First-principles data

SiH2I2 adsorbed on Sc/Si-terminated ScSi(010) (axes c < a < b) by RPBE//rev-vdW-DF2 (remark: the same calculation in rev-vdW-DF2 missed its lab check; an adsorbate has partly split; some starts fell apart, so it may be short-lived) => Ead (negative = bound) -2.25 eV, E_form (ref. HI(g), SiH₄(g), H₂(g)) -3.48 eV
amorphous indium tin oxide (In:Sn = 9:1 in atomic ratio) with interstitial hydrogen by HSE06 (remark: a learned potential made the glass; not checked against measurements; in r2SCAN it would probably ionise first at some sites; a larger cell would probably lower r2SCAN's barrier at some sites) => standard deviation of the easiest single hop's barrier height over sites, for H hopping from metal to metal in charge state -1 0.26 eV
Si₂N₂O (disilicon dinitride oxide) (Cmc2₁, No. 36), defect pair of a boron atom occupying a silicon lattice site and a boron atom occupying a silicon lattice site, charge -1, spin 1/2, about C1 symmetry, nucleus: O with 1 B at 1.46 Å and 1 Si at 1.61 Å, 2.47 Å from the atom with the most spin by r2SCAN on HSE06 geometries (remark: in a test radical the isotropic part was over 25% off the all-electron value) => ¹⁷O isotropic hyperfine coupling constant -22.4 MHz, anisotropic ¹⁷O hyperfine coupling constant b (A∥ = a + 2b) -6.08 MHz
amorphous Ga-Zn oxide (Ga:Zn = 1:5), Zn atom (bonded to 4 O; 3.16 Å from the defect) at an O vacancy with one H 2.3 Å away (charge -1; as H on metal; the missing O was bonded to 2 Ga and 1 Zn; the metals nearest to the vacant site are Ga at 1.6 Å, Ga at 1.8 Å, Zn at 2.5 Å, Zn at 2.9 Å and Zn at 3.3 Å) by r²SCAN (remark: not checked against measurements; a learned potential made the glass; metals trap two of the electrons, and in HSE06 such forms are almost never as stable as charge +1; without the cell's charged background, about 0.2 eV higher per unit of positive charge; with the core hole its sign may differ) => Zn 1s BE shift (initial state only) vs. mean Zn BE of the defect-free film -0.17 eV, initial-state chemical shift of the Zn 1s XPS binding energy from the same atom's defect-free value -0.06 eV
amorphous Al2O3 with 7.2 F per nm², Cl atom (bonded to Si; one of 2 alike) of intact adsorbed SiHCl3, coverage 0.90 per nm² by r2SCAN+rVV10 (remark: one small patch, and a learned potential made the glass; the surface is metastable, as it has a lower form; at best metastable, as a reacted form is lower) => bonded Cl–Si distance 2.01 Å, z − z(top heavy atom of the adsorbate-free surface) 0.7 Å
V_O in a Ti₃AlC(001)/m-HfO₂(001)/Ti₃AlC(001) stack, 4.3 Å from the electrode's outer plane at interface 2, in the monoclinic HfO2, at a site bonded to 4 Hf, 7.5×10¹³ per cm² by r²SCAN (remark: one site in one model; only its sign was checked against measurements) => electron barrier shift (positive for an increase in effective work function) 0.00 eV
2H-aluminium nitride, defect pair of a scandium atom occupying an aluminum lattice site and a scandium atom occupying an aluminum lattice site, in its lowest form at each charge by r²SCAN (remark: its two charges lie on unlike sites or axes; not checked against measurements) => (0/1-) level relative to the valence band maximum 4.61 eV, pressure derivative of the (0/-1) level position above the valence-band maximum 16 meV/GPa, pressure coefficient of EC − ε(0/-1) 26 meV/GPa
anatase TiO₂ co-doped with 3 P and 1 Li on Ti sites per 16 formula units, lowest arrangement found, stress-free, space group P1, the ideal anatase cell's axes a ≤ b by r2SCAN+rVV10 (remark: not checked against measurements; includes local shifts around the defects) => mean polar off-centring of titanium along the a axis 0.022 Å, site-averaged Ti polar displacement δb 0.008 Å, polar displacement parallel to c averaged over titanium sites 0.042 Å, point-charge polarization with formal ionic charges 9.5 μC/cm²
V_As near the Al₂O₃/InAs(001) interface (In-terminated InAs), 2.0 Å into the InAs from interface 1, the upper cation-terminated (001) face of InAs against Al2O3 by HSE06 (remark: one site in one model; one charge is only metastable; includes a wider rearrangement of the stack; this method missed its lab check) => thermodynamic charge transition level ε(-2/-3) referenced to the InAs valence band maximum 1.13 eV
monoclinic HfO2 (P21/c), Y on Hf's site next to interstitial Cu, charge +2, atom: Y with 7 O at 2.16 to 2.34 Å, part of the defect by r²SCAN => ground-state partial charge on yttrium from Bader analysis 2.24 e
clean palladium (111) surface, ordered monolayer of the carboxylic acid C9H18O2 (R-COOH → RCOO* + ½ H2, R = octyl), 4.36 molecules per nm², 2 per cell by rev-vdW-DF2 (remark: not checked against measurements; r2SCAN+rVV10's magnetism here may be an artefact) => reaction energy per molecule relative to the uncoated surface and gas-phase molecules (negative = favorable) -0.90 eV, grafting energy per unit area from the vapour onto the ungrafted surface (negative = favourable) -3.9 eV/nm², bare-substrate work function 5.56 eV
amorphous In-Zn oxide (In:Zn = 5:1), H atom (neighbours In at 1.91 Å (which has 4 O), In at 1.96 Å (5 O); nearest O at 2.62 and 2.71 Å) at an O vacancy holding one H (charge 0; as H on metal; the missing O was bonded to 4 In; nearest metals In at 1.8 Å, In at 2.4 Å, In at 2.7 Å, In at 2.7 Å and Zn at 3.4 Å) by HSE06 on r2SCAN geometries (remark: a learned potential made the glass; it may ionize in a larger cell; this form is never the stable one in HSE06) => s-projected atomic spin population (PAW sphere) 0.014 electrons
hexagonal gallium mononitride, defect pair of a cadmium atom occupying a gallium lattice site and a gallium vacancy, net spin 1 μB at charge +1 and 0 μB at charge 0 by HSE06 + one-dimensional multiphonon theory (remark: the same atoms are lower as another defect; from an extrapolated curve; such values missed their lab check badly, and real capture can be far faster) => direct MPE hole capture cross section at 300 K (initial charge 0) 2.8e-16 cm², direct MPE hole capture cross section at 150 K (initial charge 0) 2.5e-16 cm², direct MPE hole capture cross section at 450 K (initial charge 0) 3.9e-16 cm², hole trapping coefficient at 300 K via direct multiphonon emission, trap charge state 0 prior to capture 2.8e-09 cm³/s, activation energy of the hole capture cross section near 300 K for charge state 0 0.02 eV
clean silver (111) surface, ordered monolayer of the thiol C12H23F3S (R-SH → RS* + ½ H2, R = 12,12,12-trifluorododecyl), 4.63 molecules per nm², 1 per cell by rev-vdW-DF2 (remark: without the metal adatoms that real thiolates bind) => number of gauche dihedrals in the tail chains 0 per cell, number of adsorbate–surface bonds averaged over the molecules 3 per molecule, mean d(S_mol–Ag_surf) 2.64 Å
amorphous In-Ga-Zn oxide (In:Ga:Zn = 10:1:1), O atom (bonded to 4 In; 3.52 Å from the defect) at interstitial H (charge +1; as a hydroxyl; nearest metals Ga at 2.4 Å, In at 2.6 Å, In at 2.8 Å, In at 2.9 Å and Zn at 3.2 Å) by HSE06 on r2SCAN geometries (remark: such values missed their lab check; a learned potential made the glass; includes a lasting rearrangement of the glass) => ¹⁷O NMR quadrupolar coupling parameter C_Q 3.57 MHz
C (Fd-3m), interstitial F, charge -1 by PBEsol (remark: from a small supercell, whose images affect the defect strongly; rough, as an atom is too loosely held to be harmonic) => on-site IFC of F (softest axis) 4.4 eV/Å², middle eigenvalue of the on-site force-constant matrix of F 6.1 eV/Å², on-site spring constant k_max of fluorine in the direction of greatest stiffness 70.3 eV/Å²
melt-quenched amorphous InGaZnO₄ (quench rate 270 K/ps), Zn atom (with a share of the trapped electrons; neighbours O at 1.91 and 1.93 Å; nearest metal In at 2.61 Å; 1.48 Å from the defect) at an O vacancy with one H 3.6 Å away (charge -1; as H on metal; the missing O was bonded to 2 In and 1 Ga; the metals nearest to the vacant site are Zn at 1.5 Å, In at 1.9 Å, Zn at 2.1 Å, Zn at 2.6 Å and Ga at 3.0 Å) by r²SCAN (remark: a learned potential made the glass; metals trap two of the electrons, and in HSE06 such forms are almost never as stable as charge +1; includes a lasting rearrangement of the glass) => defect-induced increase in the s-electron population of the atom's sphere 0.12
Al₃Sc(111)/SiO₂(0001) coincidence interface (α-quartz, O-terminated), Ru on Al site, substituting on the most open Al site, one solute atom per 0.87 nm², matched at 3:4 surface cells, rotated by 30°, SiO2 strained by 1.7% and 1.7% by r²SCAN (remark: not checked against measurements; an idealized interface, with no sites tried inside the SiO2; the partner has distorted; a lower structure may exist) => segregation energy relative to a substitutional site in bulk Al₃Sc (negative = favorable segregation) 0.60 eV
an extra Rh atom in amorphous SiO2 of ordinary density, built by bond switching, charge 0, mean over cells by r²SCAN (remark: not checked against measurements; the glass is a bond-switching model) => diffusion barrier for 10 Å of travel starting at the global-minimum site 1.22 eV
beta-Si3N4 (P63/m), C on N's site next to interstitial H, on the N site with 3 Si neighbours at a mean 1.73 Å, net spin 0 μB at charge +2 and 1 μB at charge +1, in a metastable form at charge +1 by r²SCAN (remark: one charge is never the lowest (negative U); the pair isn't bound at some charges; one charge would lose its carrier to a band; such barriers missed their lab check, and real ones can be far lower) => height of the crossing point above the initial-state minimum in the configuration coordinate diagram, electron capture at q = +2 2.06 eV, classical hole trapping barrier from configuration-coordinate potential energy curves, defect charge +1 before capture 0.77 eV
Re (rhenium) (P6₃/mmc, No. 194), in shear on (10-10) along [-12-10], other stresses relaxed by PBEsol (remark: in r2SCAN the structure is unstable, or nearly so, even before it's strained) => true shear stress τ at γ = 1.4% 2.55 GPa, true shear stress τ at γ = 3.5% 6.29 GPa, true shear stress τ at γ = 7% 11.4 GPa, true shear stress τ at γ = 10.5% 13.9 GPa, true shear stress τ at γ = 14% 15.9 GPa, true shear stress τ at γ = 16.6% 16.4 GPa
free-standing ZrO₂ slab (parent phase: polar orthorhombic Pca21, orientation: (111), cation layers: 6), polar axis c, with 1 × (OH⁻ added on the positive face and H⁺ added on the negative face), doped with 2 Gd for Zr and 1 O vacancy per 46 Å² cell, dopants in the middle layers by r2SCAN on r2SCAN+rVV10 geometries (remark: not checked against measurements; the doped film is only metastable) => E_sol (from bixbyite Gd₂O₃, releasing m-ZrO₂) 0.171 eV per Gd
amorphous In-Ga-Zn oxide (In:Ga:Zn = 5:1:6), In atom (bonded to 5 O at 2.09 to 2.19 Å), defect-free, quenched sample 5 by LAK on r2SCAN geometries (remark: such values missed their lab check, which had only other elements; a learned potential made the glass) => C_Q(¹¹⁵In) 145 MHz
an intermediate of the gas-phase ligand exchange Sc(Me-amd)Cp2 + AlCl3 → ScCp2Cl + Al(Me-amd)Cl2, singlet, with both the old and the new bonds; Me-amd: N,N'-dimethylacetamidinate by ωB97X-D3(BJ) => d(Al–N) for the bond formed by the reaction 1.86 Å, Mayer bond order for the aluminum–nitrogen bond established in the course of the reaction 0.86